With DFT (r2SCAN), we obtain for the (130) surface plane of orthorhombic Sc₄SbS₂ [Cmcm] a work function of 3.34 eV. Calculations on the (012) surface plane of orthorhombic Sc₂SbSe [Pmmn] with r2SCAN+rVV10 yield a surface energy of 1.08 J/m2.